DFT results

| compound | symmetry | theory | result |
|---|---|---|---|
| BaIrF₆ | R-3 | r2SCAN with spin–orbit coupling | magnetic anisotropy constant -13.5 MJ/m³; magnetic anisotropy energy -11 meV per magnetic atom; spin magnetisation 0.09 T |
| Rb₃AcBi₂O₆ | P-3m1 | DFT-r2SCAN | volume 22.9 Å³/atom |